Computed values

Tm₃Os (Pnma), Mössbauer signal from 189Os nuclei; r2SCAN; isomer shift against a source of ¹⁸⁹Ir (Os): -2.34 mm/s
Mn₂CrGeSe₆ (R3); r2SCAN; plasma frequency: 1.76 eV; rms Fermi velocity: 3.19 ×10⁵ m/s; resistivity times mean free path: 52.6 ×10⁻¹⁶ Ω m²; lowest plasma frequency: 1.70 eV; highest plasma frequency: 1.87 eV; resistivity times mean free path along best axis: 46.0 ×10⁻¹⁶ Ω m²
BaCa₂Rh (Cmcm); r2SCAN; volume: 34.2 Å³ per atom
SmCuPCl (R3̄m); r²SCAN+rVV10 shifted to the HSE06 gap; refractive index at long wavelengths: 2.99; electronic permittivity: 8.91; refractive index at 589 nm: 3.53; birefringence at long wavelengths: 0.116; birefringence at 589 nm: 0.060; onset of direct absorption at 1 per μm: 1.84 eV
C12H14N2O4Zn (P-1); r²SCAN+rVV10; nearest neighbours (H–O): 1.01 Å; nearest neighbours (H–C): 1.08 Å; nearest neighbours (C–O): 1.24 Å; nearest neighbours (N–N): 1.28 Å; nearest neighbours (N–C): 1.35 Å; nearest neighbours (Zn–O): 1.99 Å
RbPuP₂S₇ (P2₁/c); HSE06; calculated band gap: 3.16 eV
TmCr₂Si₂ (I4/mmm); r2SCAN; mean interband ε2 from 800 to 2500 nm: 20
Tl2TiI2Cl4 (I4/mmm); HSE06; calculated least direct gap: 2.08 eV; calculated band gap with spin-orbit coupling: 1.89 eV; calculated least direct gap with spin-orbit coupling: 2.04 eV
Y2CoCu3Ga4 (P-4m2); r2SCAN; net magnetic moment: 0.00 μB per atom
Rb₅PuO₆ (C2/m); r2SCAN; net magnetic moment: 0.08 μB per atom
Nb₄ZnGa (P4/mcc); r2SCAN; field gradient Vzz (Nb): 5.86 ×10²¹ V/m²; field gradient's asymmetry (Nb): 0.48; quadrupole coupling size (Nb): 45.3 MHz; highest NQR line (Nb): 7.41 MHz; field gradient Vzz (Zn): 2.08 ×10²¹ V/m²; field gradient's asymmetry (Zn): 0.00
low-temperature clinopyroxene LiVSi₂O₆; r²SCAN+U; formation energy: -2.90 eV per atom
CrPaCl₆ (C2/m); r²SCAN+U+rVV10; magnetisation: 0.27 T
K₂LiNp₂S₆ (C2/m); r²SCAN+rVV10; field gradient Vzz (K): -1.86 ×10²¹ V/m²; field gradient's asymmetry (K): 0.41; quadrupole coupling size (K): 2.72 MHz; highest NQR line (K): 1.39 MHz; field gradient Vzz (Li): 0.033 ×10²¹ V/m²; field gradient's asymmetry (Li): 0.43
Mo4Zn5 (I4/mmm); r2SCAN; interband ε2 (3 eV): 26; interband ε2 (5 eV): 12
Rb2MnSnO4 (I-4); r²SCAN+U; field gradient Vzz (O): 8.51 ×10²¹ V/m²; field gradient's asymmetry (O): 0.04; quadrupole coupling size (O): 5.27 MHz; highest NQR line (O): 1.58 MHz
ThCr₂B₆ (Immm); r2SCAN; mean Bader basin volume (Th): 17.9 Å³; mean Bader basin volume (Cr): 8.7 Å³; mean Bader basin volume (B): 8.3 Å³
Hf₂ZrBi (P4/mmm); r2SCAN; absorption of a small sphere in water (400 to 700 nm): 11 μm²/μm³; absorption of a small sphere in water (700 to 1350 nm): 4.8 μm²/μm³
AgZnAl (Imm2); r2SCAN; nearest neighbours (Ag–Al): 2.70 Å; nearest neighbours (Ag–Zn): 2.70 Å
Hg₂Cl₅ (C2/c); r²SCAN+rVV10; electrons per atom (filled shells, Hg 5d): 9.9; band centre from the Fermi level (filled shells, Hg 5d): -5.36 eV; electrons per atom (filled shells, Cl 3p): 5.4; band centre from the Fermi level (filled shells, Cl 3p): -1.79 eV
Nb4Zn (Fmmm); r2SCAN; volume: 17.3 Å³ per atom
MgIn₂ (P2/m); r2SCAN; states at the Fermi level per eV per atom of its element (In 5s): 0.13; states at the Fermi level per eV per atom of its element (In 5p): 0.34
RbMnCl₂F (P4/mmm); r²SCAN+U; electrons per atom (filled shells, F 2p): 5.8; band centre from the valence band top (filled shells, F 2p): -3.28 eV
BaLu₂CoO₅ (Pnma); r²SCAN+U shifted to the HSE06 gap; onset of direct absorption at 1 per μm: 4.05 eV; calculated onset above band gap: 0.12 eV; onset of direct absorption at 10 per μm: 5.22 eV; direct absorption at 589 nm: 0.00 per μm; efficiency of an ideal solar cell 0.5 μm thick by direct absorption: 0.0 %
ScCo₂Sn (Fm3̄m); r2SCAN; reflectance (450 nm): 44 %; reflectance (550 nm): 45 %; reflectance (633 nm): 45 %; reflectance (650 nm): 44 %
Rb₂Ba₃Cu₂Sb₂S₁₀ (C2/m); r²SCAN+rVV10; electrons per atom (filled shells, Sb 5s): 1.7; band centre from the valence band top (filled shells, Sb 5s): -9.19 eV; electrons per atom (filled shells, Sb 5p): 2.7; electrons per atom (filled shells, S 3p): 4.9; band centre from the valence band top (filled shells, S 3p): -2.91 eV
ScZn₁₁Al (C2/m); r2SCAN; shear modulus: 59.1 GPa; Young's modulus: 147 GPa; Poisson ratio: 0.24; density: 6.79 g/cm³; hydrostatic bulk modulus: 95.5 GPa; universal anisotropy index: 0.20
CaY₂Te₄ (Cmcm); r²SCAN+rVV10; electron density of states mass: 0.66 m_e; effective density of conduction states at 300 K: 1.4e+19 per cm³; distance to the next conduction band: 0.03 eV; hole mass: 0.53 m_e; hole density of states mass: 0.67 m_e; effective density of valence states at 300 K: 1.4e+19 per cm³
Ba₃PbHf₂O₉ (P3̄m1); r2SCAN; formation energy: -3.08 eV per atom
W8Mn (I4/mmm); r2SCAN; reflectance (450 nm): 54 %; reflectance (550 nm): 53 %; reflectance (633 nm): 58 %; reflectance (650 nm): 59 %
TlAgCeBr₆ (P3̄1c); r²SCAN+rVV10; mean Bader charge (Tl): 0.73 e; mean Bader charge (Ag): 0.56 e; mean Bader charge (Ce): 2.05 e; mean Bader charge (Br): -0.56 e
SrPd₂GeSi (P4/nmm); r2SCAN; resistivity times mean free path along worst axis: 36.8 ×10⁻¹⁶ Ω m²